Computed values

Crystal, Space group, System, Method, Remark, Result
tetragonal Ca₂CoNi₃As₄, "P4̄m2, #115", -, PBEsol+DMFT, -, largest long-lived d-shell local moment in the paramagnetic state 0.574 μ_B; largest instantaneous d-shell magnetic moment 1.489 μ_B
orthorhombic Au₂Al, "Fmmm, #69", -, GAM, -, mean atomic volume 17.1 A^3/atom
2H-VS2, P63/mmc, -, r2SCAN+D3(BJ), -, cell length a 3.167 angstrom; cell parameter along the c axis 12.03 angstrom
monoclinic Sc₂Pt₂Ga₃Al, "Cm, #8", "(010) surface, t_film = 10.5 Å", v2-sregTM, -, density of states within about 0.2 eV of the Fermi energy 0.501 states/eV per atom
tetragonal In₃Sn, "P4/mmm, #123", "Ga_Sn center, 1/8 substitution", DFT-r2SCAN, doubtful, substitution energy E_sub -0.03 eV
monoclinic Hf₃TiP₅, "Cm, #8", -, DFT-r2SCAN, -, density of states within about 0.4 eV of the Fermi energy 0.300 states/eV per atom; excess enthalpy over a mechanical mixture of I4/m Ti₄P₅ and I4/m Hf₄P₅ 15.03 meV atom⁻¹
trigonal RbGeVCl₆, "P312, #149", "neutral Geᵢ center, calculated in a cell of 27 atoms", DFT (LDA), -, net spin magnetic moment per cell 8 μ_B; maximum local spin moment 2.284 μ_B
Rh5NiAl4, P4/mmm, "(110) surface, 8.4 Å film", DFT-r2SCAN, -, work function φ 4.79 eV
Hg3Zn2Te5, C2, "(100) surface, 20.0 Å film", r2SCAN+D3(BJ), -, calculated band gap 1.01 eV
orthorhombic TaNb₂W₂Mo, "Cmmm, #65", "(100) surface, t_film = 9.6 Å", DFT-PBEsol, -, surface energy 3.62 J/m2
Ba3Au, Cmcm, -, DFT-HSE06, -, calculated band gap 0.00 eV
chalcopyrite CdGeAs2, I-42d, "Mg substituting for Ge, 10% Mg", PBEsol+D3(BJ), -, maximum local spin moment 0.000 μ_B